Simulation summary

Task: estimate the r2SCAN+rVV10 result for La4InBiO [Cmcm, no. 63].
Answer: number of electrons in occupied 5d states per La atom 1.9, lanthanum 5d band centre (filled states only, Fermi level at zero) -1.91 eV, number of electrons in occupied 4f states per La atom 0.1, lanthanum 4f band centre (filled states only, Fermi level at zero) -2.08 eV, number of electrons in occupied 5s states per In atom 1.2 and indium 5s band centre (filled states only, Fermi level at zero) -5.26 eV